DFT results

According to PBEsol, Si: silicon with 1 F, 3 Si and 1 H added, in charge state +2, structure efa37b has a ΔE vs. initial structure of 0.54 eV.